Simulation summary

SevenNet-l3i5 (machine-learned potential) predicts that the (100) Co2ZrSi2 surface (I4/mmm, no. 139) (d_slab = 5.6 Å) has a surface energy γ of 2.2 J/m2. WC predicts that the (11-20) Al2CTe surface (R3m, no. 160) (d_slab = 3.6 Å) (remark: doubtful: it includes the strain energy of another functional's geometry) has a surface energy γ of 0.6 J/m2. r2SCAN meta-GGA gives the (001) B1 ScN surface (d_slab = 18.0 Å) (remark: doubtful: it includes the strain energy of another functional's geometry) a surface energy γ of 1.3 J/m2. MACE-MPA-0 (machine-learned potential) predicts that the (100) MgTaNbO6 surface (P-421m, no. 113) (d_slab = 9.5 Å) has a surface energy γ of 0.9 J/m2. r2SCAN meta-GGA predicts that the (010) BeZn2S2Se surface (Imm2, no. 44) (d_slab = 16.7 Å) has a surface energy γ of 0.6 J/m2. DFT (PBE) gives the (10-10) omega-phase Ti surface (d_slab = 14.5 Å) a surface energy γ of 2.4 J/m2. In experiments on Ti (phase not stated), the mean surface energy is 1.69 J/m² (at the melting point). MACE-MPA-0+D3(BJ) (machine-learned potential) predicts that the (100) surface of SnSiO4 (P-421m) (11.3 Å film) has a surface energy γ of 1.2 J/m2. non-SCC DFTB (tight binding) predicts that the (0001) α-quartz SiO2 surface (P3121, no. 152) (d_slab = 5.5 Å) has a surface energy γ of 1.6 J/m2. As measured, SiO2 (quartz, P3121) has a mean surface energy of 0.78 J/m² (powder). DFT (PBEsol) predicts that the (001) perovskite LaLuO3 surface (d_slab = 8.7 Å) has a surface energy γ of 1.1 J/m2. MACE-MPA-0 (machine-learned potential) predicts that the (110) surface of HfSiO4 (I41/amd) (7.0 Å film) has a surface energy γ of 1.2 J/m2. WC gives the (11-20) BiSb surface (R3m, no. 160) (d_slab = 6.7 Å) (remark: doubtful: it includes the strain energy of another functional's geometry) a surface energy γ of 0.5 J/m2. SCAN gives the (110) NaCl-type SrTe surface (d_slab = 11.9 Å) (remark: doubtful: it includes the strain energy of another functional's geometry) a surface energy γ of 0.7 J/m2.